formula	system	theory	remark	contribution of palladium 4d atomic orbitals to the molecular orbital that loses an electron on vertical ionization [%]	contribution of oxygen 2p atomic orbitals to the molecular orbital that loses an electron on vertical ionization [%]	RMS radius of the vertically ionized orbital [Å]
gaseous Pd(hfac)	name: (hexafluoroacetylacetonato)palladium	ωB97M-V//ωB97X-D3(BJ)	spin-contaminated	60	31	1.6